First-principles data

| crystal | symmetry | case | method | result |
|---|---|---|---|---|
| LiAuGa2Te4 (lithium gold gallium telluride) | I-42m | temperature: 300, mass of: Au, mass: 107.9 | Boltzmann equation in r2SCAN+rVV10, with Au's mass set to 107.9 | average lattice thermal conductivity at 300 K (BTE, r2SCAN) with the atomic mass of one element changed 0.98 W/(m K); largest principal value of the r2SCAN BTE lattice thermal conductivity tensor at 300 K with the mass of one element artificially altered 1.19 W/(m K); lowest directional κ_L at 300 K (r2SCAN, phonon BTE, mass of one element altered) 0.58 W/(m K); ratio of κ_ph along the most conductive direction to that along the least conductive at 300 K with one element assigned a different mass (Boltzmann transport, r²SCAN meta-GGA) 2.05; orientationally averaged lattice thermal conductivity κ_l at 300 K with monoisotopic elements and mass substitution on one species (Peierls–Boltzmann equation, r2SCAN) 0.99 W/(m K); average frequency-normalised phonon broadening at 300 K from Boltzmann transport in r2SCAN with a modified mass for one element 4.82 % |
| pyrochlore Y2Ti2O7 | - | - | HSE06, on the structure from HSEsol | optical dielectric constant ε_∞ calculated with HSE06 4.85 |